We ran r²SCAN+U+rVV10 on Tl3Cd2MnCl9 (P-3m1) and found that its m_e* in the ab plane is 0.32 m_e and its electron effective mass along c is 0.36 m_e.
When Mn(NH3)2I2 (C2/m) is calculated with r²SCAN+U+rVV10, the main component V_zz of the EFG tensor at Mn is -10.1 ×10²¹ V/m², the η of the EFG at Mn is 0.02, the modulus of the manganese nuclear quadrupole coupling e²Qq/h is 80.5 MHz, the highest Mn NQR frequency is 24.1 MHz, the main component V_zz of the EFG tensor at N is -5.58 ×10²¹ V/m² and the η of the EFG at N is 0.03.
When In3Cr2Br9 (P3m1) is calculated with r²SCAN+U+rVV10, the occupation n_5s per In atom is 1.9, the centre of gravity of the occupied In 5s states with respect to the top of the valence band is -2.14 eV, the occupation n_5p per In atom is 0.8, the occupation n_3d per Cr atom is 4.6, the centre of gravity of the occupied Cr 3d states with respect to the top of the valence band is -2.72 eV and the occupation n_4p per Br atom is 5.3.
When AlCr3VTe8 (R3m) is calculated with r²SCAN+rVV10, the mean energy of the filled tellurium 5s states measured from the Fermi level is -11.35 eV, the occupation n_5p per Te atom is 4.4 and the mean energy of the filled tellurium 5p states measured from the Fermi level is -2.93 eV.
When the Mössbauer signal from 119Sn nuclei in Yb2Sn (P6_3/mmc) is calculated with r2SCAN, the δ_IS (Sn, rel. to CaSnO3 or SnO2) is 1.76 mm/s, the Sn Mössbauer ΔE_Q is -0.18 mm/s, the main component V_zz of the EFG tensor at Sn is 2.20 ×10²¹ V/m² and the η of the EFG at Sn is 0.00.
We ran r2SCAN on Ca2Rh5ZnSi2 (P4/mbm) and found that its imaginary part of the interband dielectric function at 0.5 eV is 59, its imaginary part of the interband dielectric function at 0.75 eV is 39, its imaginary part of the interband dielectric function at 1 eV is 27, its imaginary part of the interband dielectric function at 1.25 eV is 25, its imaginary part of the interband dielectric function at 1.5 eV is 21 and its imaginary part of the interband dielectric function at 2 eV is 21.
We ran r2SCAN on U4Re7Si6 (Im-3m) and found that its electronic density of states N(E_F) with SO coupling is 0.61 per eV per atom.
When C11H12Cl3NO3 (P-1) is calculated with r²SCAN with spin–orbit coupling, the spin-splitting energy ΔE (VB) is 0.00 meV, the valence-band spin-splitting coefficient α is 0.00 eV Å, the conduction-band spin splitting Δ_c is 0.00 meV and the spin-splitting coefficient α_CB is 0.00 eV Å.